| Formula | Theory | ΔE relative to C2 [meV atom⁻¹] |
|---|---|---|
| fluorite silicon(IV) oxide | non-SCC DFTB (tight binding) | 1569 |